Formula	Symmetry	System	Functional	Remark	Result
bare β-Ga2O3(010)	-	ordered monolayer of the thiol C6H6S (R-SH → RS* + H*, R = phenyl, H* on a surface anion), 4.37 molecules per nm², 3 per cell	r2SCAN+rVV10 on rev-vdW-DF2 geometries	this kind of calculation missed its lab check; such changes were mostly too negative	work function change upon coating (vacuum level shift, no band bending) -1.23 eV
monoclinic hafnium dioxide	-	pair made of N incorporated on the O sublattice and Sc incorporated on the Hf sublattice (N_O–Sc_Hf), charge +1, spin 1/2, on the O site with 3 Hf at a mean 2.08 Å, about C1 symmetry, nucleus: Sc with 6 O at 2.05 to 2.26 Å and 1 N at 2.13 Å, part of the defect, 2.13 Å from the atom with the most spin	HSE06	transition-metal guests' couplings missed their lab check	smallest-magnitude principal value of the ⁴⁵Sc hyperfine tensor -2.88 MHz; intermediate-magnitude principal value of the ⁴⁵Sc hyperfine tensor -6.52 MHz; largest-magnitude principal value of the ⁴⁵Sc hyperfine tensor -8.14 MHz; core spin-polarisation part of the isotropic HFCC of scandium-45 1.07 MHz
formation of NH2* and H* from NH3* on the Ir(111) slab with Cp preadsorbed at a surface density of 1.9 nm⁻²	-	1.61 nm² surface supercell	harmonic transition-state theory on r2SCAN+rVV10//rev-vdW-DF2	the same calculation in rev-vdW-DF2 missed its lab check on clean surfaces' barriers; the layer rearranges into a lower form than its reference; the layer has a lower arrangement that the search missed	log10 of the reverse rate constant in s⁻¹ at 300 °C, per site at unit coverages 5.1
3C-SiC	F-43m	vacancy of C next to interstitial H, 3C polytype, charge 0, C2v symmetry, local vibrational mode: the 2nd highest of 2, a bend or wag of H across its bonds to Si and Si	r2SCAN	-	harmonic wavenumber ν̃ 1054 cm-1
CH3CH(CH3)OH on Ru(0001) with 1.3 cod nm⁻² preadsorbed	-	1.59 nm² cell, cod: 1,5-cyclooctadiene	rev-vdW-DF2	this method missed its lab check on clean surfaces	adsorption energy E_ads (negative = bound) -0.78 eV
Ga vacancy near the pseudomorphic Al0.5Ga0.5N/GaN(0001) interface	-	in GaN, 1.0 Å from interface 1 (GaN (0001), Ga face, against Al0.5Ga0.5N), 4 N neighbours	TASK	one site in one model; a metastable level in HSE06; a broken-symmetry spin state; the same calculation in HSE06 missed its lab check	energy of the +1/0 transition level relative to the valence-band edge of GaN 0.01 eV
the reaction Hf(CH3O)(MeCp)2(NH)* → Hf(MeCp)2(NH)* + CH3O* on Hf/N-terminated HfN(100)	-	-	RPBE//rev-vdW-DF2	the barrier may be too low, as DFT didn't follow the whole path	Ea from the adsorbed reactant 0.38 eV
gaseous SnH2(thf)	-	name: dihydrido(tetrahydrofuran)tin	binary-encounter-Bethe (BEB) theory on G0W0 levels//ωB97X-D3(BJ)	not checked against measurements	electron-impact total ionization cross section (TICS) at 50 eV 17.6 Å²; electron-impact total ionization cross section (TICS) at 70 eV 18.1 Å²; electron-impact total ionization cross section (TICS) at 100 eV 17.2 Å²; electron-impact total ionization cross section (TICS) at 200 eV 13.3 Å²; electron-impact total ionization cross section (TICS) at 500 eV 7.64 Å²; electron-impact total ionization cross section (TICS) at 1000 eV 4.60 Å²